Simulation summary

Within r2SCAN+U, BaCu3O4 (Cmmm) is found to have a share of the positive part of the expansion at 300 K that modes with a negative Grüneisen parameter cancel, by r2SCAN+U of 0.00 %, a mean linear thermal expansion at 300 K in the full quasi-harmonic approximation by r2SCAN+U of 11.8 10⁻⁶/K and a thermoelastic relaxation strength at 300 K by r2SCAN+U of 9.36 parts per thousand.

Within r2SCAN+U+rVV10, CuMn3Br8 (C2/m) is found to have a share of the positive part of the expansion at 300 K that modes with a negative Grüneisen parameter cancel, by r2SCAN+U of 0.00 %, a mean linear thermal expansion at 300 K in the full quasi-harmonic approximation by r2SCAN+U of 30.2 10⁻⁶/K and a product of Young's modulus and the square of r2SCAN+U's mean linear expansion at 300 K with dispersion forces of 15.1 J/(m³ K²).

Within r2SCAN+U, Na4NiO4 (P-1) is found to have a share of the positive part of the expansion at 300 K that modes with a negative Grüneisen parameter cancel, by r2SCAN+U of 1 % and a mean linear thermal expansion at 300 K in the full quasi-harmonic approximation by r2SCAN+U of 18.1 10⁻⁶/K.

Within r2SCAN+U, BaTm2NiO5 (Immm) is found to have a share of the positive part of the expansion at 300 K that modes with a negative Grüneisen parameter cancel, by r2SCAN+U of 0.00 % and a mean linear thermal expansion at 300 K in the full quasi-harmonic approximation by r2SCAN+U of 12.2 10⁻⁶/K.